First-principles data

Sr3LaTi2O8 (P1) was studied in r2SCAN+U shifted to the HSE06 gap, where its index of refraction n for 589 nm light equals 1.39.